ordered Sr0.5Ca0.5F2 (R-3m), (01-12) surface, terminated by 2 F over SrCa, from the bulk band edges by r2SCAN meta-GGA -> ionization potential 8.2 eV
Na3AlH6 (P21/c), (10-1) surface, terminated by H over H by r2SCAN meta-GGA -> outer atoms move out from slab middle (H) -0.21 Å
SnAsTe3 (R3m) by r²SCAN+rVV10 -> formation energy -0.1 eV/atom
monoclinic Ga2O3, V(Ga)-In(Ga) associate by HSE06 hybrid DFT (remark: In_Ga–v_Ga can rearrange into a lower defect; the host may rearrange around v_Ga(-2); v_Ga can rearrange into a lower defect) -> binding energy (positive if they attract) (In_Ga(0) + v_Ga(-2) → In_Ga–v_Ga(-2)) 0.16 eV
Mn5Si (Cmmm), (110) surface, terminated by Mn over Mn, Mn and Si by r2SCAN meta-GGA -> work function 3.8 eV
Pd2OCl2 (I41/amd), (001) surface, terminated by a half layer of Pd over Cl, from the bulk band edges by HSE06 hybrid DFT -> electron affinity 5.6 eV
CdGaSbSe (R3m), Mg(Ga), at the allowed chemical potentials that minimize its formation energy by r²SCAN+rVV10 with HSE06 band edges -> formation energy with Fermi level at valence band top (charge 0) 1.65 eV, formation energy with Fermi level at valence band top (charge -1) 1.68 eV
Ba2GeP2 (P21/c), Si(P), Wyckoff position 4e (0.24, 0.1, 0.67), at the chemical potential limit most favorable to the defect by r²SCAN+rVV10 with HSE06 band edges -> formation energy with Fermi level in mid gap 1.65 eV
C8H5CuN7O2 (P-1) by r²SCAN+rVV10 -> magnetic moment 0.0 μB/atom
CdSiP0.214As1.786 (I-42d), disordered solid solution by r2SCAN meta-GGA -> formation energy -0.2 eV/atom
C7H5LaO7S (P-1), (010) surface, terminated by O over 2 H by r²SCAN+rVV10 -> surface energy 0.3 J/m2
MgZnO2 (P3m1), O vacancy, site 1a at 0 0 0.61 by r²SCAN with HSE06 band edges (remark: further charges may be stable) -> transition level above valence band (+2/0) 1.94 eV, transition level below conduction band (+2/0) 1.60 eV
BaGa(BO3)F2 (P63/m), K(Ba) by r²SCAN with HSE06 band edges (remark: further charges may be stable) -> unpaired electrons (charge 0) 1, unpaired electrons (charge -1) 0.00
2H-AlN, V(Al)-Sc(Al) associate by HSE06 hybrid DFT (remark: Sc_Al–v_Al can rearrange into a lower defect) -> transition level above valence band (+1/0) 0.92 eV, transition level below conduction band (+1/0) 4.68 eV, transition level above valence band (0/-1) 1.79 eV, transition level below conduction band (0/-1) 3.81 eV, transition level above valence band (-1/-2) 2.44 eV, transition level below conduction band (-1/-2) 3.16 eV
V2O5 (Cc), Ti(V), Wyckoff 4a (0.2, 0.27, 0.71), at the chemical potential limit that most favors the defect by r²SCAN with HSE06 band edges -> formation energy with Fermi level in mid gap 1.81 eV
Ca3AlN3 (P21/c), N vacancy, site 4e at 0.34 0.07 0.68, in the growth that favours it most by r²SCAN with HSE06 band edges -> formation energy with Fermi level at valence band top (charge -3) 14.14 eV
Mg2ScTaO6 (R3), (11-20) surface, terminated by O over 2 O, from the bulk band edges by HSE06 hybrid DFT -> ionization potential 8.1 eV
Al2IrO6 (P42/mnm), (100) surface, terminated by 3 O over Al2Ir by r2SCAN meta-GGA -> surface energy 1.7 J/m2
YCuSi (P63/mmc), (0001) surface, ending in Y over CuSi by r2SCAN meta-GGA -> work function 3.5 eV
Tl4Nb2O7 (P-3m1) by r²SCAN+rVV10 -> layer ionisation energy 5.68 eV, layer electron affinity 2.55 eV, layer thickness between outermost nuclei 8.41 Å, layer strain when freed -0.9 %, layer spacing in the crystal 7.88 Å, shortest contact between layers 3.19 Å
Ba2TmNbO6 (Fm-3m), F on O's site by r²SCAN with HSE06 band edges (remark: further charges may be stable) -> zero phonon line (hole capture at charge 0) 3.95 eV, relaxation energy (hole capture at charge 0) 0.92 eV, mean phonon energy (hole capture at charge 0) 80 meV, classical barrier to nonradiative capture (hole capture at charge 0) 2.50 eV, emission peak if radiative (hole capture at charge 0) 3.03 eV, emission width at 300 K (hole capture at charge 0) 0.67 eV
stannite Cu2ZnGeSe4 (I-42m), Zn(Ge), at the allowed chemical potentials that minimize its formation energy by r²SCAN with HSE06 band edges (remark: further charges may be stable) -> formation energy with Fermi level at valence band top (charge -2) 2.14 eV
BaSr2MgSi2O8 (P-3m1), V(O), lattice site 6i, frac. coords [0.18, 0.82, 0.68] by r²SCAN with HSE06 band edges (remark: further charges may be stable) -> zero phonon line (electron capture at charge +1) 3.50 eV, relaxation energy (electron capture at charge +1) 1.45 eV, mean phonon energy (electron capture at charge +1) 68 meV, lower bound on the Huang Rhys factor (electron capture at charge +1) 21.3, classical barrier to nonradiative capture (electron capture at charge +1) 0.72 eV, emission peak if radiative (electron capture at charge +1) 2.05 eV
Mg2HgTe3 (Cc) by r²SCAN+rVV10 -> energy above hull 12 meV/atom, cohesive energy 2.71 eV/atom, density 5.17 g/cm³, formation energy with spin-orbit coupling -0.727 eV/atom